An In atom (bonded to 6 O; to 5 O without the defect; 3.14 Å from the defect) at interstitial H (charge +1; as a hydroxyl; nearest metals In at 2.8 Å, Zn at 2.9 Å, In at 3.0 Å, Zn at 3.0 Å and In at 3.1 Å) in amorphous InGaZnO4 of low density (5.24 g/cm³) was studied in LAK on r2SCAN geometries (remark: such values missed their lab check, which had only other elements; a learned potential made the glass; includes a lasting rearrangement of the glass), where its quadrupole coupling C_Q of ¹¹⁵In equals -209 MHz.
Within PBEsol ΔSCF on r2SCAN+rVV10 geometries, a surface Si atom (bonded to 3 O, and to F of the adsorbate; 1.2 Å below the adsorbate-free surface's top heavy atom) beside reacted HfF4 (split into F2Hf (on O) and 2 × F (on Si)) on SiO2 (amorphous, dried, strained and exposed Si, free OH: 1.4/nm²) (adsorbed at a surface density of 0.69 × 10¹⁴ per cm²) (remark: its lab check passed, but had no case like this; one small patch, and a learned potential made the glass; the surface is metastable, as it has a lower form; other products may be lower) is found to have a core-level Si 2p3/2 binding energy (from the vacuum level of the adsorbate-free surface, calibrated to one measured line) of 108.49 eV and a core-level Si 2p3/2 binding-energy shift (relative to the substrate's own line) of -0.08 eV.
Within DD-RSH-CAM, a rhodium atom occupying a hafnium lattice site in monoclinic HfO2 (remark: less sure for a partly filled d or f shell) is found to have a transition level above valence band (+1/0) of 1.54 eV, a transition level below conduction band (+1/0) of 5.24 eV, a transition level above valence band (0/-1) of 2.26 eV, a transition level below conduction band (0/-1) of 4.52 eV, a transition level above valence band (-1/-2) of 4.64 eV and a transition level below conduction band (-1/-2) of 2.14 eV.
Within transition-state theory on HSE06-D3(BJ)//r2SCAN+rVV10, the reaction TiBr4 → TiBr3* + Br* (opening one of the surface's Si-Si bonds) on 2×1-reconstructed Si(100) with both atoms of each dimer terminated by one H apiece (1.18 nm² periodic slab, gas held at 10 Pa) (remark: r2SCAN+rVV10 missed its lab check on sticking probabilities; with estimated vibrations) is found to have a log10 of the rate constant of the reaction from the adsorbed state in s⁻¹ (250 °C) of -0.2.
Within RPBE//rev-vdW-DF2, Si2H6* on Ru(0001) at an acac precoverage of 2.5 nm⁻² (1.59 nm² cell, acac: acetylacetonate) (remark: the same calculation in rev-vdW-DF2 missed its lab check on clean surfaces; an adsorbate has partly split; an adsorbed state may be short-lived; it may split as it lands) is found to have an adsorption energy (negative if bound) of -2.89 eV.
a SiI surface species on tetragonal MoSi2(110) with Mo and Si in the outermost layer was studied in r2SCAN+rVV10//rev-vdW-DF2 (remark: the same calculation in rev-vdW-DF2 missed its lab check), where its formation energy (against SiH4(g), HI(g) and H2(g)) equals -1.88 eV.
An ordered monolayer of the carboxylic acid C7H6O2 (R-COOH → RCOO* + ½ H2, R = phenyl) on bare Mo(110) substrate (3.58 × 10¹⁴ molecules/cm², 1 per cell) was studied in rev-vdW-DF2 (remark: not checked against measurements), where its work function of the uncoated surface equals 4.85 eV.
Within r2SCAN, an O atom (bonded to 3 In and 1 Ga at 1.85 to 2.42 Å) in amorphous multicomponent oxide with In, Ga and Zn cations in a mole ratio of 2:2:1 (quenched structure 8, no defects) (remark: such values missed their lab check; a learned potential made the glass; the sign means little, as η is near 1) is found to have a quadrupole coupling C_Q of ¹⁷O of 2.10 MHz and a field-gradient asymmetry η of 0.97.